{"formula": "Dy-Ni-In compound DyNi4In6", "sg": "I-42m", "case": "(110) surface plane", "xc": "r²SCAN", "E_ad of H using r²SCAN [eV]": -0.79, "*OH adsorption energy ΔE from r2SCAN [eV]": -1.26, "atomic hydrogen adsorption energy minus OH adsorption energy from the r²SCAN meta-GGA [eV]": 0.47}
{"formula": "barium iron oxide (BaFe4O7)", "sg": "P63/m", "case": "(10-10) surface plane", "xc": "r²SCAN", "E_ad of H using r²SCAN [eV]": 0.78}
{"formula": "Cu4Te5Se", "sg": "Pmmn", "case": "(100) surface plane", "xc": "r²SCAN", "E_ad of H using r²SCAN [eV]": 0.25, "E_ad of S using r²SCAN [eV]": 0.19, "r2SCAN-calculated ΔΔE_ads(H − S) [eV]": 0.06}
{"formula": "nickel vanadium oxide (NiV11O18)", "sg": "P1", "case": "(10-2) surface plane", "xc": "r²SCAN", "E_ad of H using r²SCAN [eV]": -0.30, "E_ad of S using r²SCAN [eV]": -0.53, "r2SCAN-calculated ΔΔE_ads(H − S) [eV]": 0.23}
{"formula": "copper nickel oxide (Cu2NiO3)", "sg": "Pmmn", "case": "(001) surface plane", "xc": "r²SCAN", "E_ad of H using r²SCAN [eV]": -0.22, "E_ad of S using r²SCAN [eV]": 1.13, "r2SCAN-calculated ΔΔE_ads(H − S) [eV]": -1.35}
{"formula": "copper nickel tin oxide (Cu2NiSnO4)", "sg": "P2/m", "case": "(11-1) surface plane", "xc": "r²SCAN", "E_ad of H using r²SCAN [eV]": -0.15}
{"formula": "Gd-Co-Ga compound Gd4Co3Ga16", "sg": "P4/mmm", "case": "(001) surface plane", "xc": "r²SCAN", "E_ad of H using r²SCAN [eV]": -0.67, "*CH3 adsorption energy ΔE from r2SCAN [eV]": 0.63, "atomic hydrogen adsorption energy minus CH3 adsorption energy from the r²SCAN meta-GGA [eV]": -1.30}
{"formula": "Ni-Pd compound NiPd7", "sg": "Fm-3m", "case": "(111) surface plane", "xc": "r²SCAN", "E_ad of H using r²SCAN [eV]": -0.64, "E_ad of S using r²SCAN [eV]": -1.83, "r2SCAN-calculated ΔΔE_ads(H − S) [eV]": 1.18}
{"formula": "Th-Pd compound Th2Pd", "sg": "I4/mcm", "case": "(211) surface plane", "xc": "r²SCAN", "E_ad of H using r²SCAN [eV]": -0.904, "*CO adsorption energy ΔE from r2SCAN [eV]": -3.27, "atomic hydrogen adsorption energy minus CO adsorption energy from the r²SCAN meta-GGA [eV]": 2.37}
{"formula": "zirconium copper silicide (Zr2Cu2Si3)", "sg": "Cmcm", "case": "(010) surface plane", "xc": "r²SCAN", "E_ad of H using r²SCAN [eV]": 0.082}
{"formula": "Pm-Ag compound Pm3Ag2", "sg": "P4/mmm", "xc": "r²SCAN", "E_ad of H using r²SCAN [eV]": -0.869, "*CO adsorption energy ΔE from r2SCAN [eV]": -3.49, "atomic hydrogen adsorption energy minus CO adsorption energy from the r²SCAN meta-GGA [eV]": 2.62}
{"formula": "CePt2Au3", "sg": "Imm2", "case": "(101) surface", "xc": "r²SCAN", "E_ad of H using r²SCAN [eV]": -0.46, "*CO adsorption energy ΔE from r2SCAN [eV]": -1.617, "atomic hydrogen adsorption energy minus CO adsorption energy from the r²SCAN meta-GGA [eV]": 1.16}
{"formula": "V2FeB2", "sg": "P4/mbm", "case": "(201) surface", "xc": "r²SCAN", "E_ad of H using r²SCAN [eV]": -0.86, "E_ad of S using r²SCAN [eV]": -2.49, "r2SCAN-calculated ΔΔE_ads(H − S) [eV]": 1.63}
{"formula": "NaHf4N5", "sg": "I4/m", "case": "(001) surface, slab: large", "xc": "r²SCAN", "E_ad of H using r²SCAN [eV]": -0.27}
{"formula": "hafnium(IV) nitride (Hf3N4)", "sg": "I4/mmm", "case": "(100) surface plane", "xc": "r²SCAN", "E_ad of H using r²SCAN [eV]": -1.49, "E_ad of Cl using r²SCAN [eV]": -1.22, "r2SCAN-calculated ΔΔE_ads(H − Cl) [eV]": -0.27}
{"formula": "SrPd5Se", "sg": "P4/mmm", "case": "(001) surface", "xc": "r²SCAN", "E_ad of H using r²SCAN [eV]": -0.85, "*CO adsorption energy ΔE from r2SCAN [eV]": -1.691, "atomic hydrogen adsorption energy minus CO adsorption energy from the r²SCAN meta-GGA [eV]": 0.84}